{"compound": "intermetallic RhAl", "space_group": "Pm-3m", "system": "shear displacement of 1/2[1-11] across the (110) slip plane, 2% biaxial compressive strain in the plane", "method": "r²SCAN", "magnitude of the slip vector [Å]": 2.528}
{"compound": "intermetallic CuAu", "space_group": "P4/mmm", "system": "shear displacement of 1/2[1-10] across the (111) slip plane", "method": "r²SCAN", "magnitude of the slip vector [Å]": 2.864}
{"compound": "intermetallic CuZn", "space_group": "Pm-3m", "system": "[001](110) slip", "method": "r²SCAN", "magnitude of the slip vector [Å]": 2.918}
{"compound": "GaSb (gallium antimonide)", "space_group": "F-43m", "system": "shear displacement of 1/2[1-10] across the (111) slip plane, shuffle-type slip, 2×10²⁰ e⁻/cm³ of free carriers", "method": "r²SCAN", "magnitude of the slip vector [Å]": 4.336}
{"compound": "InAs", "space_group": "P63mc", "system": "slip by 1/3[2-1-10] on (0001), in the shuffle set", "method": "r²SCAN", "magnitude of the slip vector [Å]": 4.311}
{"compound": "BAs", "space_group": "F-43m", "system": "shear displacement of 1/2[110] across the (001) slip plane, glide plane in the 1.20 Å interlayer gap", "method": "r²SCAN", "magnitude of the slip vector [Å]": 3.383}
{"compound": "ZnTe (zinc telluride)", "space_group": "F-43m", "system": "shear displacement of 1/2[1-10] across the (111) slip plane, shuffle-set slip, 10×10²⁰ valence-band holes per cubic centimeter", "method": "r²SCAN", "magnitude of the slip vector [Å]": 4.324}